First-principles data

CdZn2O3 (Imm2), +3% biaxial strain in the (001) plane, other dimensions held | PBEsol (remark: doubtful) | E_strained − E_unstrained: 17.96 meV/atom
In2TeS (Fmmm), +1.6% uniaxial strain along [001], other dimensions held | r2SCAN | E_strained − E_unstrained: 0.887 meV/atom | uniaxial stress (tension positive): 0.585 GPa
HfZrMo2N4 (Pmm2), +2% biaxial strain in the (001) plane | SevenNet-0 (machine-learned potential) | E_strained − E_unstrained: 10.61 meV/atom | ⟨σ_∥⟩ (tension positive): 7.634 GPa
tetragonal MnFe₂Ni₉ (P4/mmm, no. 123), (110) in-plane biaxial strain of +1.5% | MEAM (force field) | E_strained − E_unstrained: 5.196 meV/atom | ⟨σ_∥⟩ (tension positive): 4.846 GPa
orthorhombic CdZn₆O₇ (Imm2, no. 44), (010) in-plane biaxial strain of +2.4% | MACE-MPA-0 (machine-learned potential) | E_strained − E_unstrained: 8.601 meV/atom | ⟨σ_∥⟩ (tension positive): 4.424 GPa
rhombohedral CuAg₇O₄ (R-3m, no. 166), (10-10) in-plane biaxial strain of +2% | PBE | E_strained − E_unstrained: 0.527 meV/atom | ⟨σ_∥⟩ (tension positive): 0.283 GPa
orthorhombic dinickel silicide, (001) in-plane biaxial strain of -3% | PET-MAD-S 1.6 (machine-learned potential) | E_strained − E_unstrained: 19.79 meV/atom | ⟨σ_∥⟩ (tension positive): -10.56 GPa
tetragonal Mn₃Co₃Pt₂ (P4mm, no. 99), +2% biaxial strain parallel to (001), zero out-of-plane strain | MACE-MPA-0 (machine-learned potential) (remark: not the ground state) | E_strained − E_unstrained: 9.230 meV/atom | ⟨σ_∥⟩ (tension positive): 5.437 GPa